[HISS] boron on silicon's site with extra hydrogen near the interface of amorphous SiO₂ on amorphous InGaZnO₄, model 2, 3.0 Å into the a-SiO₂ from interface 1 (remark: one site in one model; one charge is only metastable; the same calculation in HSE06 missed its lab check): trap energy ET − EV for the +1/0 transition, with respect to the a-InGaZnO₄ valence band = -0.49 eV
[HSE06-D3(BJ)//r²SCAN+rVV10] (2×1) Si(100) with one fluorine atom chemisorbed on each atom of the surface dimers, etch step (*Si)2(*SiF)SiF + HF(g) → (*Si)2SiF2 + *SiHF (HF breaking the Si-Si dimer bond; doped with As; As in place of a subsurface Si, two bonds from the site), lateral cell size: 1.18 nm² (remark: r2SCAN+rVV10 missed its lab check on barriers; a state is metallic, and so sensitive to the k-mesh; for very heavy doping, and the dopant's effect is uncertain by about 0.1 eV; its electronic state is in doubt): Ea (from the adsorbed state) = 1.64 eV, ΔETS vs. isolated reactants = 1.32 eV, Ea (reverse) = 2.60 eV
[HSE06 + one-dimensional multiphonon theory] monoclinic HfO2 [P21/c], Ir on Hf's site, net spin 1 μB at charge -4 and 0 μB at charge -5, in a metastable form at charge -5 (remark: one charge is never the lowest (negative U); an unsure charge correction; the repulsion is overstated; depends on where the coupling is taken; such values missed their lab check badly, and real capture can be far faster): direct multiphonon electron capture cross-section at 300 K, charge state -4 = 1.7e-24 cm², direct multiphonon electron capture cross-section at 450 K, charge state -4 = 4.9e-23 cm², direct multiphonon rate coefficient for electron capture at T = 300 K into the defect with initial charge q = -4 = 1.6e-17 cm³/s
[PBEsol ΔSCF on r²SCAN+rVV10 geometries] α-cristobalite SiO2(101) with 2.4 OSiMe3 and 2.4 OH per nm², O atom (in O3; bonded to 2 O) of reacted O3 (turned into CH3O3 (with CH3 from the slab, on Si)), coverage 0.61 per nm² (remark: not checked against measurements; one of several forms of this termination; other products may be lower; less sure, as electrons probably drifted into a level that the hole pulls down): chemical shift ΔEb of the oxygen 1s binding energy relative to oxygen bonded to oxygen in O₃ vapour = -1.94 eV